Relaxed structures from a DFT study of interstitial H near the interface of Al2O3 on As-terminated GaAs(001)

They can include metastable forms and reference structures, such as a clean host or a free molecule. Learned potentials proposed many of the starting structures, and made any amorphous part.

A periodic cell (Al56As56Ga48H5O78, charge -1), relaxed in r2SCAN:
243
Lattice="11.3358 0 0 0 11.3358 0 -0.0883 -0.3394 31.3893" pbc="T T T"
As 0.865 0.356 0.289
As 3.631 3.506 0.269
As 1.133 6.537 0.268
As 7.626 7.378 0.252
H 0.064 5.487 0.517
As 10.27 9.988 0.47
As 4.855 10.176 0.692
As 6.574 0.597 0.912
Ga 8.615 5.318 1.367
Ga 11.163 2.471 1.515
Ga 5.39 2.672 1.742
Ga 2.711 5.271 1.682
Ga 0.024 8.115 1.766
Ga 5.92 8.227 1.815
Ga 2.756 11.031 1.831
Ga 8.589 10.93 2.034
As 7.084 3.998 2.972
As 4.269 6.755 3.005
As 1.3 3.833 3.107
As 9.868 6.694 3.107
As 9.948 1.165 3.245
As 1.451 9.501 3.219
As 4.122 1.165 3.266
As 7.157 9.545 3.43
Ga 8.431 2.585 4.533
Ga 5.663 5.343 4.471
Ga 11.288 5.293 4.531
Ga 2.709 2.551 4.65
Ga 2.887 8.088 4.574
Ga 0.016 10.986 4.599
Ga 5.612 11.044 4.638
Ga 8.557 8.048 4.694
As 7.066 1.134 5.996
As 9.866 3.932 6.011
As 4.231 3.962 5.969
As 1.416 6.692 5.969
As 7.039 6.691 6.033
As 4.226 9.568 6.021
As 9.95 9.56 6.03
As 1.38 1.065 6.063
Ga 5.633 2.537 7.404
Ga 11.277 2.49 7.433
Ga 2.824 5.332 7.436
Ga 0.035 8.136 7.413
Ga 5.655 8.165 7.432
Ga 8.492 11.006 7.403
Ga 8.466 5.312 7.461
Ga 2.817 10.985 7.459
As 4.249 1.099 8.839
As 1.39 3.901 8.842
As 9.914 6.75 8.833
As 7.08 9.589 8.839
As 9.885 1.073 8.867
As 7.047 3.906 8.873
As 4.231 6.763 8.861
As 1.407 9.549 8.865
Ga 2.819 2.496 10.271
Ga 8.466 2.491 10.288
Ga -0.03 5.321 10.261
Ga 5.655 5.357 10.277
Ga 2.821 8.162 10.305
Ga 8.502 8.163 10.261
Ga -0.03 10.959 10.266
Ga 5.679 11.031 10.263
As 1.401 1.042 11.654
As 7.095 1.073 11.736
As 4.238 3.948 11.682
As 9.85 3.951 11.692
As 1.392 6.713 11.698
As 7.098 6.75 11.705
As 4.254 9.618 11.671
As 9.879 9.566 11.717
Ga 11.262 2.454 12.998
Ga 5.697 2.574 13.089
Ga 2.813 5.321 13.149
Ga 11.273 8.094 13.103
Ga 5.702 8.23 13.064
Ga 2.845 11.016 13.121
Ga 8.459 5.341 13.223
Ga 8.502 10.984 13.203
As 1.364 3.78 14.421
As 1.395 9.506 14.447
As 9.964 1.096 14.533
As 4.27 1.197 14.47
As 4.309 6.825 14.484
As 7.048 9.551 14.616
As 7.046 3.902 14.667
As 9.911 6.74 14.658
Ga 11.237 5.051 15.901
Ga 2.85 8.194 15.908
Ga 0.129 10.985 15.904
Ga 5.669 11.148 15.907
Ga 2.805 2.505 15.976
Ga 5.502 5.323 16.019
Ga 8.544 2.443 16.072
Ga 8.549 8.235 16.134
As 1.929 6.09 16.993
As 9.608 10.147 17.164
As 3.718 10.212 17.17
As 1.869 0.63 17.391
As 3.704 4.36 17.426
As 7.047 1.048 17.539
As 10.137 3.6 17.495
As 7.064 6.686 17.516
H 5.953 2.137 17.698
H 1.471 6.355 18.406
Al 8.721 5.211 18.618
Al 10.063 9.854 19.446
Al 4.25 10.275 19.535
O 9.774 6.103 19.711
Al 6.404 7.397 19.738
O 10.926 8.335 19.973
O 5.071 8.736 20.035
O 5.326 0.306 20.113
O 8.417 10.16 20.121
O 8.204 4.347 20.182
O 2.584 10.323 20.208
Al 7.278 0.151 20.32
O 2.734 1.99 20.317
O 2.237 7.487 20.262
Al 1.205 9.078 20.442
O 0.083 10.663 20.44
Al 1.486 0.577 20.494
O 5.493 3.253 20.461
O 5.14 6.266 20.484
O 8.271 1.619 20.587
Al 4.453 1.8 20.628
O 0.268 1.976 20.656
O 0.38 4.648 20.681
Al 3.942 7.558 20.734
O 7.789 7.755 20.756
Al 7.263 3.084 20.863
O 2.861 4.693 20.867
Al 1.567 5.927 20.886
Al 9.625 7.42 20.932
Al 1.547 3.277 21.006
Al 9.909 4.761 20.965
Al 4.613 4.705 21.181
Al 9.994 1.666 21.338
Al 7.903 9.258 21.829
O 9.699 3.276 22.111
O 9.63 8.919 22.135
O 7.229 10.938 22.132
O 9.77 6.062 22.199
O 1.084 9.065 22.223
O 1.769 0.634 22.353
O 4.407 1.714 22.394
O 10.167 0.405 22.539
O 3.76 7.753 22.463
Al 10.949 10.121 22.463
O 7.032 2.917 22.637
O 1.359 6.404 22.599
O 1.477 3.46 22.944
O 4.878 4.539 22.888
O 4.194 10.292 22.896
Al 3.406 0.411 23.097
Al 2.097 7.965 23.134
O 6.7 8.515 23.062
Al 4.971 8.848 23.22
Al 5.479 2.592 23.49
Al 8.587 3.073 23.485
Al 1.32 1.821 23.649
Al 7.519 0.203 23.788
Al 1.343 5.074 23.784
Al 9.591 5.942 23.937
O 8.626 1.539 24.262
O 11.214 10.315 24.257
O 6.005 0.887 24.406
O 8.556 4.521 24.435
O 8.796 7.427 24.391
O 2.737 1.192 24.549
Al 10.042 0.401 24.598
Al 4.675 5.059 24.626
O 2.816 5.609 24.632
O 8.671 10.399 24.571
O -0.065 1.813 24.688
O 11.135 5.393 24.708
Al 6.844 7.639 24.685
O 2.146 8.617 24.782
O 5.019 8.217 24.863
O 5.029 3.316 24.986
O 6.353 5.935 24.989
Al 9.136 8.876 25.391
Al 0.811 9.605 25.538
Al 7.575 4.977 25.912
Al 3.713 8.87 25.872
O 4.084 10.593 25.904
Al 5.52 0.281 26.011
O 7.542 8.517 26.135
Al 2.769 0.644 26.257
Al 2.787 5.95 26.437
O 10.736 8.732 26.363
O 10.203 0.497 26.51
Al 11.224 1.995 26.501
O 4.256 5.042 26.501
Al 10.804 5.171 26.574
O 9.025 5.82 26.606
O 1.66 10.644 26.596
O 1.658 2.047 26.842
Al 4.844 3.388 26.765
O 4.46 1.496 26.851
O 6.845 -0.189 26.971
O 10.466 3.5 27.022
O 6.652 3.871 26.987
O 1.194 5.51 26.97
O 3.192 7.604 26.994
H 5.193 8.915 27.422
Al 6.733 8.554 27.673
Al 11.094 8.518 28.187
Al 10.277 0.169 28.264
O 7.138 6.898 28.3
O 3.979 3.191 28.438
Al 8.864 6.231 28.389
O 11.122 1.666 28.642
Al 1.512 2.3 28.62
O 10.603 5.623 28.55
Al 6.945 0.134 28.675
O 1.123 7.563 28.71
O 0.106 10.195 28.718
Al 4.468 1.457 28.756
Al 6.928 3.68 28.766
Al 2.992 7.66 28.806
O 9.458 8.082 28.764
O 6.417 1.964 28.929
O 8.493 4.457 28.921
Al 1.09 5.685 28.888
O 8.764 -0.282 29.05
O 2.625 0.93 29.019
Al 10.349 3.758 29.006
O 5.147 -0.132 29.12
O 2.936 5.81 29.058
O 0.94 3.864 29.183
O 6.93 9.448 29.234
O 2.989 9.447 29.266
Al 1.75 10.711 29.391
O 5.731 4.868 29.505
O 4.734 7.703 29.53
Al 3.988 4.476 29.661
Al 6.121 6.586 29.744
Al 4.809 9.544 29.672
Al 8.66 9.331 29.849
H 6.893 0.457 30.86
As 9.493 3.142 31.376

A periodic cell (Al56As56Ga48H5O78, charge +1), relaxed in r2SCAN:
243
Lattice="11.3358 0 0 0 11.3358 0 -0.0883 -0.3394 31.3893" pbc="T T T"
As 9.617 3.464 0.042
As 3.654 3.491 0.253
As 1.113 6.508 0.26
As 7.568 7.318 0.316
As 0.876 0.401 0.387
H 0.047 5.455 0.507
As 10.338 10.015 0.553
As 4.863 10.15 0.735
As 6.579 0.577 0.918
Ga 8.588 5.276 1.417
Ga 11.158 2.517 1.629
Ga 2.712 5.253 1.683
Ga 5.401 2.661 1.768
Ga 0.045 8.061 1.815
Ga 5.902 8.177 1.883
Ga 2.764 11.014 1.895
Ga 8.588 10.928 2.088
As 7.081 3.968 3.01
As 4.242 6.727 3.039
As 1.323 3.841 3.149
As 9.851 6.673 3.127
As 4.132 1.159 3.289
As 9.942 1.157 3.298
As 1.449 9.475 3.251
As 7.15 9.531 3.456
Ga 5.652 5.322 4.507
Ga 8.417 2.565 4.591
Ga 11.282 5.287 4.57
Ga 2.876 8.06 4.622
Ga 0.009 10.964 4.642
Ga 2.717 2.537 4.691
Ga 8.554 8.036 4.728
Ga 5.612 11.03 4.676
As 7.056 1.112 6.037
As 4.229 3.945 6.003
As 9.862 3.919 6.037
As 1.402 6.676 6.007
As 4.218 9.55 6.042
As 1.378 1.048 6.085
As 7.031 6.674 6.051
As 9.942 9.541 6.061
Ga 5.624 2.517 7.444
Ga 8.483 10.983 7.44
Ga 11.271 2.471 7.461
Ga 2.814 5.31 7.47
Ga 8.456 5.297 7.488
Ga 0.021 8.117 7.452
Ga 5.647 8.145 7.458
Ga 2.809 10.965 7.488
As 4.236 1.077 8.865
As 9.877 1.054 8.889
As 1.38 3.879 8.867
As 7.039 3.888 8.896
As 4.222 6.744 8.882
As 9.899 6.731 8.859
As 1.398 9.532 8.888
As 7.067 9.565 8.864
Ga 2.805 2.472 10.297
Ga 8.455 2.471 10.31
Ga 5.642 5.335 10.299
Ga 11.291 5.298 10.282
Ga 2.809 8.14 10.325
Ga 8.484 8.139 10.288
Ga 11.295 10.938 10.29
Ga 5.665 11.008 10.286
As 1.387 1.019 11.678
As 4.224 3.925 11.7
As 9.838 3.929 11.711
As 1.379 6.69 11.712
As 7.081 6.724 11.729
As 9.864 9.545 11.733
As 4.236 9.596 11.689
As 7.079 1.054 11.751
Ga 11.247 2.434 13.013
Ga 5.68 2.551 13.105
Ga 11.256 8.068 13.11
Ga 5.677 8.202 13.076
Ga 2.829 10.99 13.141
Ga 2.792 5.293 13.161
Ga 8.445 5.313 13.241
Ga 8.485 10.965 13.211
As 1.35 3.753 14.442
As 9.943 1.079 14.544
As 4.254 1.174 14.49
As 4.28 6.796 14.497
As 1.371 9.479 14.461
As 7.029 9.526 14.614
As 7.03 3.872 14.687
As 9.904 6.709 14.668
Ga 11.221 5.018 15.917
Ga 2.816 8.156 15.916
Ga 0.101 10.962 15.903
Ga 5.651 11.112 15.908
Ga 2.792 2.48 15.995
Ga 5.48 5.296 16.018
Ga 8.53 2.418 16.09
Ga 8.534 8.209 16.111
As 1.914 6.044 17.026
As 9.566 10.133 17.142
As 3.686 10.18 17.15
As 1.839 0.597 17.405
As 3.702 4.327 17.443
As 10.114 3.577 17.521
As 7.045 6.682 17.493
As 7.031 1.001 17.556
H 5.932 2.082 17.74
H 1.431 6.269 18.448
Al 8.687 5.207 18.591
Al 10.034 9.837 19.404
Al 4.233 10.255 19.485
O 9.729 6.112 19.692
Al 6.402 7.405 19.701
O 10.899 8.329 19.967
O 5.072 8.74 20.027
O 5.294 0.275 20.097
O 8.411 10.141 20.133
Al 7.261 0.137 20.243
O 8.17 4.349 20.173
O 2.575 10.306 20.19
O 2.724 1.983 20.274
O 2.234 7.496 20.254
Al 1.472 0.568 20.387
O 5.48 3.222 20.402
O 5.125 6.26 20.408
Al 1.188 9.074 20.392
O 0.054 10.652 20.42
O 8.249 1.605 20.574
Al 4.438 1.778 20.573
O 0.254 1.962 20.608
O 0.35 4.633 20.64
Al 3.949 7.552 20.695
Al 7.239 3.068 20.825
O 2.837 4.673 20.783
Al 1.549 5.908 20.782
O 7.74 7.751 20.792
Al 1.529 3.264 20.926
Al 9.882 4.761 20.922
Al 9.587 7.423 20.915
Al 4.594 4.688 21.038
Al 9.979 1.66 21.282
Al 7.872 9.258 21.841
O 9.692 3.271 22.07
O 7.182 10.932 22.116
O 9.757 6.064 22.175
O 9.599 8.905 22.157
O 1.062 9.054 22.175
O 1.757 0.61 22.281
O 4.399 1.684 22.354
O 3.784 7.701 22.441
Al 10.928 10.126 22.375
O 10.136 0.407 22.506
O 1.381 6.346 22.53
O 6.992 2.909 22.615
O 4.875 4.554 22.761
O 1.495 3.438 22.891
Al 3.381 0.383 23.014
Al 2.082 7.919 22.999
O 4.085 10.218 23.047
O 6.682 8.535 23.168
Al 4.942 8.801 23.27
Al 8.569 3.066 23.415
Al 5.435 2.578 23.473
Al 1.338 1.794 23.562
Al 7.509 0.242 23.738
Al 1.329 5.035 23.709
Al 9.559 5.945 23.895
O 8.634 1.558 24.24
O 11.194 10.313 24.19
O 6.017 0.983 24.397
O 8.501 4.522 24.361
Al 4.657 5.119 24.409
Al 10.041 0.407 24.525
O 2.743 1.14 24.495
O 8.745 7.389 24.463
O -0.039 1.797 24.603
O 2.827 5.516 24.642
O 8.641 10.424 24.559
O 11.122 5.375 24.659
O 2.041 8.39 24.693
Al 6.758 7.682 24.806
O 4.848 3.414 24.938
O 4.918 8.21 24.94
O 6.273 5.934 25.008
Al 9.119 8.9 25.331
Al 0.771 9.483 25.384
Al 7.525 4.903 25.823
Al 3.48 9.025 25.799
Al 5.634 0.354 26.021
O 4.278 10.592 25.973
Al 2.861 0.54 26.175
Al 2.672 6.129 26.338
O 7.565 8.532 26.256
O 10.724 8.737 26.294
O 1.942 10.313 26.339
Al -0.028 1.983 26.377
O 10.301 0.511 26.504
Al 10.822 5.125 26.502
O 4.213 5.185 26.636
O 8.99 5.635 26.608
Al 4.744 3.34 26.717
O 4.473 1.517 26.823
O 1.699 1.853 26.82
O 7.014 0.068 26.949
O 6.527 3.866 26.938
O 10.615 3.466 26.957
O 1.147 5.617 26.961
O 3.192 7.703 26.982
H 4.807 5.662 27.232
Al 7.704 8.425 27.985
Al 11.113 8.689 28.117
Al 10.324 0.308 28.276
O 3.801 3.192 28.375
Al 8.833 5.69 28.392
O 7.4 6.753 28.47
Al 1.668 2.335 28.571
O 10.556 5.524 28.641
O 9.398 8.605 28.621
O 0.211 10.347 28.648
Al 6.951 0.152 28.668
O 11.188 1.772 28.734
Al 6.807 3.597 28.735
O 1.049 7.627 28.679
Al 4.442 1.42 28.764
Al 2.96 7.726 28.786
O 8.471 4.051 28.861
Al 1.052 5.746 28.938
O 5.144 -0.214 28.997
O 6.239 1.957 28.978
O 8.805 0.005 29.128
O 2.661 0.906 29.063
Al 10.531 3.542 29.086
O 1.065 3.896 29.136
O 2.922 5.908 29.084
O 7.091 9.539 29.231
O 5.644 4.909 29.343
O 4.847 7.798 29.281
O 2.955 9.446 29.375
Al 1.755 10.753 29.576
Al 3.898 4.486 29.657
Al 4.78 9.562 29.737
Al 6.121 6.601 29.774
Al 8.787 9.718 29.984
H 6.863 0.417 30.847

A periodic cell (Al56As56Ga48H5O78, charge +1), relaxed in HSE06:
243
Lattice="11.3358 0 0 0 11.3358 0 -0.0883 -0.3394 31.3893" pbc="T T T"
As 9.615 3.469 0.022
As 3.646 3.487 0.242
As 1.102 6.49 0.243
As 7.583 7.347 0.303
As 0.868 0.398 0.382
H 0.039 5.439 0.509
As 10.346 10.027 0.547
As 4.869 10.158 0.735
As 6.576 0.574 0.911
Ga 8.594 5.29 1.396
Ga 11.161 2.532 1.616
Ga 2.717 5.258 1.669
Ga 5.404 2.67 1.753
Ga 0.048 8.062 1.792
Ga 5.906 8.179 1.873
Ga 2.764 11.017 1.887
Ga 8.59 10.933 2.08
As 7.087 3.978 2.992
As 4.245 6.731 3.027
As 1.328 3.847 3.137
As 9.854 6.679 3.112
As 1.448 9.476 3.237
As 4.137 1.165 3.274
As 9.948 1.165 3.285
As 7.15 9.536 3.447
Ga 5.656 5.325 4.496
Ga 8.419 2.572 4.578
Ga 11.284 5.292 4.559
Ga 2.878 8.065 4.613
Ga 0.011 10.968 4.629
Ga 2.72 2.539 4.683
Ga 8.556 8.04 4.719
Ga 5.613 11.036 4.665
As 7.059 1.118 6.027
As 4.233 3.949 5.995
As 9.864 3.924 6.029
As 1.404 6.68 5.999
As 7.034 6.678 6.043
As 4.221 9.556 6.034
As 1.38 1.051 6.077
As 9.944 9.547 6.054
Ga 5.627 2.522 7.439
Ga 0.024 8.123 7.446
Ga 8.485 10.989 7.435
Ga 11.272 2.476 7.455
Ga 2.817 5.315 7.465
Ga 8.459 5.301 7.484
Ga 5.649 8.15 7.452
Ga 2.812 10.97 7.483
As 4.239 1.082 8.862
As 9.879 1.059 8.887
As 1.382 3.883 8.864
As 7.042 3.893 8.894
As 4.225 6.749 8.88
As 9.903 6.736 8.856
As 1.4 9.537 8.886
As 7.07 9.57 8.862
Ga 2.808 2.476 10.297
Ga 8.458 2.475 10.312
Ga 5.645 5.34 10.299
Ga 11.295 5.303 10.282
Ga 2.811 8.144 10.326
Ga 8.488 8.145 10.286
Ga 11.297 10.943 10.29
Ga 5.667 11.013 10.286
As 1.39 1.024 11.681
As 4.227 3.929 11.703
As 9.84 3.936 11.715
As 1.382 6.694 11.717
As 7.087 6.727 11.73
As 4.237 9.603 11.692
As 9.866 9.551 11.736
As 7.082 1.056 11.756
Ga 11.249 2.439 13.018
Ga 5.684 2.555 13.11
Ga 11.257 8.073 13.114
Ga 5.684 8.209 13.075
Ga 2.83 10.996 13.149
Ga 2.798 5.298 13.167
Ga 8.448 5.318 13.249
Ga 8.488 10.969 13.22
As 4.257 1.178 14.5
As 1.353 3.758 14.45
As 4.29 6.801 14.496
As 1.372 9.484 14.469
As 9.948 1.083 14.556
As 7.032 9.529 14.624
As 7.035 3.873 14.697
As 9.906 6.718 14.68
Ga 11.221 5.024 15.924
Ga 2.819 8.154 15.912
Ga 0.099 10.961 15.917
Ga 5.655 11.114 15.919
Ga 2.792 2.483 16.002
Ga 5.487 5.302 16.02
Ga 8.536 2.42 16.106
Ga 8.537 8.216 16.127
As 1.931 6.043 17.015
As 3.674 10.189 17.149
As 9.536 10.169 17.151
As 1.849 0.592 17.413
As 3.702 4.339 17.441
As 10.125 3.579 17.535
As 7.051 6.678 17.504
As 7.03 1.003 17.573
H 5.931 2.084 17.759
H 1.472 6.305 18.434
Al 8.691 5.204 18.6
Al 10.025 9.838 19.411
Al 4.221 10.25 19.486
O 9.727 6.11 19.706
Al 6.391 7.398 19.71
O 10.886 8.331 19.965
O 5.053 8.728 20.018
O 5.284 0.268 20.101
O 8.402 10.137 20.138
Al 7.259 0.136 20.242
O 8.173 4.343 20.178
O 2.562 10.292 20.192
O 2.721 1.976 20.286
O 2.219 7.48 20.271
Al 1.469 0.56 20.399
O 5.479 3.216 20.414
O 5.113 6.254 20.422
Al 1.174 9.068 20.402
O 0.048 10.646 20.432
O 8.25 1.6 20.581
Al 4.435 1.771 20.582
O 0.253 1.955 20.619
O 0.352 4.628 20.654
Al 3.937 7.547 20.7
Al 7.242 3.063 20.83
O 2.834 4.662 20.801
Al 1.551 5.894 20.814
O 7.729 7.751 20.797
Al 1.525 3.255 20.942
Al 9.879 4.76 20.93
Al 9.577 7.423 20.921
Al 4.591 4.679 21.051
Al 9.977 1.657 21.291
Al 7.867 9.26 21.84
O 9.687 3.267 22.072
O 7.181 10.93 22.117
O 9.753 6.062 22.183
O 9.591 8.902 22.155
O 1.048 9.043 22.18
O 1.759 0.608 22.289
O 4.399 1.678 22.361
O 3.78 7.705 22.443
Al 10.919 10.121 22.375
O 10.137 0.404 22.511
O 6.992 2.905 22.616
O 1.384 6.34 22.552
O 4.873 4.54 22.773
O 1.487 3.432 22.905
Al 3.381 0.381 23.022
Al 2.081 7.919 23.002
O 4.074 10.213 23.058
O 6.676 8.537 23.172
Al 4.938 8.803 23.276
Al 8.565 3.062 23.415
Al 5.435 2.579 23.471
Al 1.334 1.786 23.568
Al 7.511 0.242 23.735
Al 1.327 5.028 23.726
Al 9.556 5.938 23.903
O 8.636 1.555 24.237
O 11.183 10.303 24.19
O 6.02 0.978 24.395
O 8.494 4.517 24.36
Al 4.656 5.109 24.421
Al 10.04 0.402 24.525
O 2.739 1.14 24.498
O 8.745 7.385 24.465
O -0.038 1.785 24.612
O 8.64 10.425 24.559
O 11.116 5.363 24.667
O 2.827 5.504 24.653
O 2.039 8.391 24.691
Al 6.758 7.684 24.806
O 4.86 3.407 24.942
O 4.919 8.215 24.943
O 6.27 5.935 25.008
Al 9.121 8.9 25.325
Al 0.769 9.48 25.381
Al 7.52 4.904 25.82
Al 3.474 9.027 25.794
Al 5.628 0.353 26.016
O 4.27 10.594 25.971
Al 2.859 0.534 26.173
Al 2.675 6.122 26.346
O 7.573 8.53 26.253
O 10.724 8.738 26.292
O 1.943 10.308 26.331
Al -0.028 1.971 26.384
O 10.299 0.507 26.509
Al 10.82 5.114 26.511
O 4.217 5.179 26.629
O 8.988 5.62 26.602
Al 4.753 3.334 26.719
O 4.469 1.513 26.819
O 1.697 1.839 26.825
O 7.002 0.064 26.945
O 6.527 3.871 26.938
O 10.622 3.455 26.968
O 1.146 5.613 26.957
O 3.19 7.702 26.976
H 4.816 5.653 27.218
Al 7.714 8.424 27.98
Al 11.114 8.688 28.113
Al 10.323 0.302 28.278
O 3.822 3.192 28.368
Al 8.828 5.678 28.384
O 7.407 6.754 28.463
Al 1.661 2.321 28.572
O 10.555 5.516 28.623
O 9.404 8.605 28.619
O 0.212 10.343 28.648
Al 6.947 0.144 28.659
O 11.192 1.762 28.735
Al 6.798 3.599 28.734
O 1.048 7.624 28.673
Al 4.447 1.419 28.757
Al 2.957 7.726 28.779
O 8.457 4.054 28.865
Al 1.053 5.742 28.926
O 5.144 -0.215 28.999
O 6.239 1.955 28.971
O 8.802 0.002 29.122
O 2.666 0.907 29.065
Al 10.544 3.54 29.074
O 1.073 3.889 29.125
O 2.922 5.908 29.07
O 7.098 9.537 29.218
O 5.645 4.917 29.348
O 4.842 7.801 29.282
O 2.95 9.443 29.375
Al 3.9 4.487 29.646
Al 1.755 10.753 29.574
Al 4.771 9.563 29.737
Al 6.126 6.611 29.767
Al 8.786 9.716 29.977
H 6.859 0.416 30.841

A periodic cell (Al56As56Ga48H5O78, charge -1), relaxed in HSE06:
243
Lattice="11.3358 0 0 0 11.3358 0 -0.0883 -0.3394 31.3893" pbc="T T T"
As 3.647 3.492 0.226
As 1.131 6.499 0.246
As 7.642 7.388 0.209
As 0.875 0.34 0.266
H 0.065 5.454 0.521
As 10.303 9.986 0.47
As 4.856 10.164 0.676
As 6.571 0.57 0.913
Ga 8.622 5.327 1.33
Ga 11.174 2.458 1.473
Ga 5.401 2.665 1.719
Ga 2.731 5.257 1.652
Ga 0.043 8.101 1.744
Ga 5.932 8.218 1.783
Ga 2.765 11.02 1.813
Ga 8.602 10.913 2.026
As 7.094 3.997 2.943
As 4.282 6.745 2.979
As 1.31 3.819 3.072
As 9.876 6.685 3.081
As 4.129 1.159 3.243
As 9.958 1.164 3.22
As 1.46 9.491 3.201
As 7.161 9.531 3.413
Ga 8.436 2.581 4.51
Ga 5.669 5.333 4.452
Ga 11.297 5.279 4.503
Ga 2.711 2.54 4.63
Ga 2.899 8.076 4.555
Ga 0.021 10.978 4.577
Ga 5.617 11.036 4.617
Ga 8.564 8.035 4.677
As 1.42 6.682 5.949
As 1.383 1.055 6.048
As 7.071 1.127 5.977
As 9.872 3.924 5.992
As 4.233 3.954 5.951
As 7.043 6.679 6.018
As 4.232 9.559 6.006
As 9.953 9.553 6.013
Ga 5.635 2.528 7.389
Ga 11.279 2.481 7.421
Ga 2.827 5.323 7.423
Ga 8.471 5.302 7.449
Ga 0.039 8.126 7.397
Ga 5.66 8.156 7.421
Ga 2.82 10.975 7.447
Ga 8.494 10.998 7.389
As 4.25 1.09 8.829
As 1.392 3.893 8.833
As 9.918 6.743 8.823
As 7.082 9.581 8.831
As 9.886 1.064 8.858
As 7.047 3.896 8.863
As 4.233 6.754 8.852
As 1.408 9.54 8.856
Ga 2.819 2.487 10.265
Ga 8.465 2.481 10.283
Ga -0.029 5.312 10.256
Ga 5.655 5.347 10.273
Ga 2.821 8.152 10.299
Ga 8.504 8.154 10.255
Ga 11.306 10.949 10.262
Ga 5.678 11.022 10.257
As 1.399 1.033 11.653
As 7.094 1.062 11.734
As 4.235 3.939 11.682
As 9.848 3.943 11.69
As 1.392 6.705 11.697
As 7.1 6.74 11.702
As 4.25 9.611 11.668
As 9.878 9.558 11.718
Ga 11.257 2.445 12.999
Ga 5.695 2.562 13.09
Ga 11.271 8.084 13.105
Ga 5.703 8.223 13.059
Ga 2.841 11.006 13.126
Ga 2.809 5.312 13.154
Ga 8.458 5.33 13.227
Ga 8.498 10.974 13.209
As 1.354 3.773 14.429
As 9.96 1.086 14.543
As 4.267 1.185 14.476
As 4.31 6.818 14.48
As 1.39 9.499 14.457
As 7.043 9.541 14.623
As 7.046 3.886 14.671
As 9.909 6.732 14.665
Ga 11.225 5.04 15.917
Ga 2.847 8.179 15.906
Ga 0.119 10.973 15.921
Ga 5.663 11.136 15.92
Ga 2.801 2.495 15.975
Ga 5.503 5.315 16.014
Ga 8.538 2.427 16.089
Ga 8.547 8.226 16.142
As 1.942 6.07 16.983
As 3.692 10.216 17.174
As 9.569 10.166 17.172
As 1.869 0.622 17.401
As 3.702 4.352 17.415
As 10.123 3.588 17.519
As 7.063 6.671 17.511
As 7.034 1.035 17.561
H 5.943 2.127 17.721
H 1.519 6.365 18.398
Al 8.689 5.183 18.643
Al 10.031 9.842 19.456
Al 4.218 10.29 19.54
O 9.747 6.076 19.727
Al 6.362 7.402 19.715
O 10.887 8.324 19.972
O 5.041 8.751 20.027
O 5.299 0.312 20.14
O 8.384 10.152 20.125
O 8.171 4.326 20.217
O 2.555 10.307 20.232
Al 7.253 0.148 20.317
O 2.19 7.466 20.27
O 2.72 1.961 20.387
O 5.075 6.281 20.396
Al 1.46 0.559 20.526
O 5.463 3.257 20.535
Al 1.165 9.058 20.457
O 0.056 10.644 20.458
O 8.234 1.611 20.62
Al 4.438 1.8 20.7
O 0.245 1.955 20.681
O 0.352 4.626 20.716
Al 3.903 7.571 20.713
O 7.753 7.742 20.739
Al 7.23 3.076 20.927
O 2.827 4.662 20.864
Al 1.548 5.899 20.911
Al 9.592 7.399 20.935
Al 1.525 3.259 21.041
Al 9.881 4.741 20.981
Al 4.583 4.751 21.194
Al 9.967 1.646 21.357
Al 7.873 9.234 21.811
O 9.658 3.251 22.129
O 9.595 8.903 22.13
O 7.213 10.914 22.142
O 9.747 6.044 22.206
O 1.046 9.038 22.234
O 1.727 0.611 22.388
O 3.725 7.784 22.438
O 4.419 1.649 22.468
Al 10.916 10.101 22.471
O 10.133 0.382 22.555
O 1.347 6.382 22.619
O 6.989 2.847 22.706
O 4.846 4.868 22.86
O 1.46 3.434 22.973
O 4.192 10.278 22.971
Al 3.347 0.362 23.111
Al 2.076 7.947 23.136
O 6.688 8.497 23.066
Al 4.959 8.817 23.224
Al 8.572 3.032 23.514
Al 5.568 2.276 23.633
Al 1.306 1.806 23.693
Al 7.582 0.118 23.789
Al 1.337 5.056 23.807
Al 9.585 5.902 23.943
O 8.619 1.496 24.288
O 11.217 10.301 24.261
O 8.553 4.486 24.444
O 8.801 7.391 24.382
O 6.075 0.737 24.518
Al 10.055 0.377 24.636
O 2.727 1.15 24.572
Al 4.685 5.054 24.588
O 8.706 10.356 24.595
O 11.265 1.786 24.737
O 11.12 5.353 24.718
O 2.784 5.589 24.663
Al 6.842 7.607 24.683
O 2.129 8.605 24.786
O 5.045 3.284 24.911
O 5.013 8.194 24.868
O 6.365 5.92 25.014
Al 9.149 8.818 25.387
Al 0.798 9.591 25.547
Al 7.579 4.968 25.91
Al 3.682 8.807 25.857
O 4.043 10.527 25.968
Al 5.517 0.122 26.105
O 7.545 8.497 26.1
Al 2.755 0.62 26.284
O 10.74 8.695 26.363
O 10.173 0.459 26.526
O 4.268 4.98 26.459
Al 2.792 5.883 26.459
Al 11.219 1.949 26.569
Al 10.795 5.132 26.581
O 9.029 5.803 26.597
O 1.616 10.648 26.611
Al 4.879 3.344 26.715
O 4.517 1.441 26.839
O 1.676 2.052 26.843
O 6.672 3.825 26.955
O 1.185 5.462 26.975
O 3.197 7.55 26.988
O 10.45 3.468 27.071
O 6.785 10.842 27.1
H 5.15 8.895 27.544
Al 6.754 8.768 27.632
Al 11.1 8.47 28.192
Al 10.281 0.096 28.27
O 7.139 7.003 28.259
O 4.051 3.166 28.404
Al 8.835 6.271 28.362
O 10.592 5.636 28.541
O 11.182 1.557 28.598
Al 1.504 2.277 28.624
Al 4.482 1.441 28.748
Al 6.934 3.665 28.739
O 1.135 7.525 28.707
O 0.11 10.134 28.725
Al 6.95 0.083 28.78
Al 2.994 7.63 28.797
O 9.464 8.071 28.771
O 6.474 1.922 28.891
O 8.467 4.499 28.909
Al 1.092 5.652 28.874
O 2.644 0.916 28.986
Al 10.309 3.826 29.019
O 2.941 5.762 29.006
O 8.772 11.004 29.069
O 5.139 -0.133 29.165
O 0.907 3.835 29.186
O 2.986 9.427 29.237
O 6.916 9.451 29.328
Al 1.754 10.695 29.343
O 5.756 4.882 29.458
Al 4.025 4.464 29.617
O 4.692 7.666 29.571
Al 4.804 9.51 29.648
Al 6.134 6.616 29.674
Al 8.656 9.27 29.899
H 6.915 0.464 30.87
As 9.471 3.124 31.344
